Simulation summary

Task: estimate the DFT (PBEsol) result for the band of the Si-O stretch of O bonded to Hf and Si (mixed with the Hf-O stretch of O bonded to Hf and Si; motion of the slab's own bonds; one mode per cell) at the reacting site after the step O-Hf(C5H5)(OH)2* + H2O → O-Hf(OH)3* + CpH (earlier: HfCp(NMe2)3 binds at O-H and loses NMe2 as HNMe2, then H2O replaces the grafted group's NMe2 with OH, releasing HNMe2 (twice)) on α-cristobalite SiO2(101) with a single-silanol density of 4.9 nm⁻² (1.6 nm² cell) (remark: such values missed their lab check in r2SCAN+rVV10; the product may have lower forms).
Answer: ω_harm 1038 1/cm